zinc monoxide (ZnO) in Pnma, #62 by r2SCAN → 3d-projected electron count per Zn site in the occupied bands 9.9, zinc 3d band centre (filled states only, valence band top at zero) -4.66 eV, 2p-projected electron count per O site in the occupied bands 5.4, oxygen 2p band centre (filled states only, valence band top at zero) -3.07 eV
IrLa8Pd2 in C2/m, #12 by r2SCAN → 4d-projected electron count per Pd site in the occupied bands 9.2, occupied Pd 4d band center relative to the Fermi level -3.47 eV
AgAl3Mg2 in R-3m, #166 by r2SCAN → 4d-projected electron count per Ag site in the occupied bands 9.7, occupied Ag 4d band center relative to the Fermi level -6.31 eV, 3p-projected electron count per Al site in the occupied bands 2.8, occupied Al 3p band center relative to the Fermi level -3.77 eV
CoNb4Te4 in Pbam, #55 by r2SCAN+rVV10 → 3d-projected electron count per Co site in the occupied bands 7.6, occupied Co 3d band center relative to the Fermi level -2.77 eV, 4d-projected electron count per Nb site in the occupied bands 4.3, occupied Nb 4d band center relative to the Fermi level -2.41 eV, 5s-projected electron count per Te site in the occupied bands 1.8, occupied Te 5s band center relative to the Fermi level -11.29 eV
C17H13NO5 in P-1 by r2SCAN+rVV10 → 2p-projected electron count per C site in the occupied bands 2.6, carbon 2p band centre (filled states only, valence band top at zero) -5.41 eV, 1s-projected electron count per H site in the occupied bands 0.6, hydrogen 1s band centre (filled states only, valence band top at zero) -6.04 eV, 2p-projected electron count per O site in the occupied bands 4.4, oxygen 2p band centre (filled states only, valence band top at zero) -4.92 eV
AmFeO3 in Pnma, #62 by r2SCAN+U → 3d-projected electron count per Fe site in the occupied bands 5.7, iron 3d band centre (filled states only, valence band top at zero) -6.88 eV, 6d-projected electron count per Am site in the occupied bands 1.2, americium 6d band centre (filled states only, valence band top at zero) -4.70 eV, 5f-projected electron count per Am site in the occupied bands 6.2, americium 5f band centre (filled states only, valence band top at zero) -0.91 eV
Mn5Si in Amm2, #38 by r2SCAN → 3d-projected electron count per Mn site in the occupied bands 5.7, occupied Mn 3d band center relative to the Fermi level -2.87 eV, 3p-projected electron count per Si site in the occupied bands 3.4, occupied Si 3p band center relative to the Fermi level -4.10 eV
Mg2Ni9V in P4/mmm, #123 by r2SCAN → 3d-projected electron count per V site in the occupied bands 4.0, occupied V 3d band center relative to the Fermi level -2.74 eV, 3d-projected electron count per Ni site in the occupied bands 8.9, occupied Ni 3d band center relative to the Fermi level -1.99 eV
C16H13NO6W in P-1, #2 by r2SCAN+rVV10 → 2p-projected electron count per N site in the occupied bands 2.8, nitrogen 2p band centre (filled states only, valence band top at zero) -5.54 eV, 1s-projected electron count per H site in the occupied bands 0.7, hydrogen 1s band centre (filled states only, valence band top at zero) -5.83 eV, 5d-projected electron count per W site in the occupied bands 5.1, tungsten 5d band centre (filled states only, valence band top at zero) -2.14 eV
BrF2In in C2/m, #12 by r2SCAN+rVV10 → 5s-projected electron count per In site in the occupied bands 0.6, indium 5s band centre (filled states only, valence band top at zero) -5.24 eV, 5p-projected electron count per In site in the occupied bands 0.7, indium 5p band centre (filled states only, valence band top at zero) -3.26 eV, 4p-projected electron count per Br site in the occupied bands 5.2, bromine 4p band centre (filled states only, valence band top at zero) -1.27 eV
Cu2Mn2O7 in C2/c, #15 by r2SCAN+U → 3d-projected electron count per Cu site in the occupied bands 9.2, copper 3d band centre (filled states only, valence band top at zero) -3.38 eV, 3d-projected electron count per Mn site in the occupied bands 4.8, manganese 3d band centre (filled states only, valence band top at zero) -4.32 eV, 2p-projected electron count per O site in the occupied bands 4.9, oxygen 2p band centre (filled states only, valence band top at zero) -3.40 eV
Ba2Co2ClF7 in P21/m by r2SCAN+U → 2p-projected electron count per F site in the occupied bands 5.8, fluorine 2p band centre (filled states only, valence band top at zero) -3.57 eV
NiMnSnSe3 in P21/m by r2SCAN+rVV10 → 5p-projected electron count per Sn site in the occupied bands 1.9, 4p-projected electron count per Se site in the occupied bands 4.7, occupied Se 4p band center relative to the Fermi level -3.44 eV
Ac2LiS6Ta in R-3, #148 by r2SCAN → 6d-projected electron count per Ac site in the occupied bands 1.7, 5f-projected electron count per Ac site in the occupied bands 0.4, actinium 5f band centre (filled states only, valence band top at zero) -2.59 eV, 5d-projected electron count per Ta site in the occupied bands 3.4, 3p-projected electron count per S site in the occupied bands 4.7, sulfur 3p band centre (filled states only, valence band top at zero) -2.54 eV
FO2Pa in P3m1, #156 by r2SCAN → 2p-projected electron count per F site in the occupied bands 5.4, fluorine 2p band centre (filled states only, valence band top at zero) -4.61 eV
AuIn2O8Pu in C2/m, #12 by r2SCAN+U → 6d-projected electron count per Pu site in the occupied bands 1.6, plutonium 6d band centre (filled states only, valence band top at zero) -4.29 eV, 5f-projected electron count per Pu site in the occupied bands 4.7, plutonium 5f band centre (filled states only, valence band top at zero) -2.66 eV, 2p-projected electron count per O site in the occupied bands 4.7, oxygen 2p band centre (filled states only, valence band top at zero) -2.87 eV
Al3La2Si2 in C2/m, #12 by r2SCAN → 3p-projected electron count per Si site in the occupied bands 2.8, occupied Si 3p band center relative to the Fermi level -3.14 eV
CuHfRbSSe2 in Cmcm, #63 by r2SCAN → 4p-projected electron count per Rb site in the occupied bands 6.0, rubidium 4p band centre (filled states only, valence band top at zero) -11.47 eV, 3d-projected electron count per Cu site in the occupied bands 9.7, copper 3d band centre (filled states only, valence band top at zero) -2.38 eV, 5d-projected electron count per Hf site in the occupied bands 2.7, 4p-projected electron count per Se site in the occupied bands 4.8
Mg3Pd5 in Cmmm, #65 by r2SCAN → 4d-projected electron count per Pd site in the occupied bands 9.6, occupied Pd 4d band center relative to the Fermi level -2.68 eV
CeI8Sn2 in C2/m, #12 by r2SCAN+rVV10 → 5d-projected electron count per Ce site in the occupied bands 2.1, 4f-projected electron count per Ce site in the occupied bands 1.1, cerium 4f band centre (filled states only, valence band top at zero) -0.84 eV, 5s-projected electron count per Sn site in the occupied bands 1.9, tin 5s band centre (filled states only, valence band top at zero) -5.26 eV, 5p-projected electron count per Sn site in the occupied bands 1.7
EuGe(PO4)2 in C2/m by r2SCAN → 4p-projected electron count per Ge site in the occupied bands 0.6, germanium 4p band centre (filled states only, valence band top at zero) -10.21 eV, 3p-projected electron count per P site in the occupied bands 0.9, phosphorus 3p band centre (filled states only, valence band top at zero) -9.60 eV, 2p-projected electron count per O site in the occupied bands 4.6, oxygen 2p band centre (filled states only, valence band top at zero) -7.22 eV
C8H11NO3S2 in P-1, #2 by r2SCAN+rVV10 → 2p-projected electron count per N site in the occupied bands 2.8, nitrogen 2p band centre (filled states only, valence band top at zero) -7.18 eV, 3p-projected electron count per S site in the occupied bands 4.0, sulfur 3p band centre (filled states only, valence band top at zero) -2.88 eV
Al2Mg3Zn4 in C2/m, #12 by r2SCAN → 3d-projected electron count per Zn site in the occupied bands 10, occupied Zn 3d band center relative to the Fermi level -7.80 eV, 3p-projected electron count per Al site in the occupied bands 3.6, occupied Al 3p band center relative to the Fermi level -3.18 eV
Cd3Cl2O6Se2 in C2/m, #12 by r2SCAN → 2p-projected electron count per O site in the occupied bands 5.0, oxygen 2p band centre (filled states only, valence band top at zero) -2.64 eV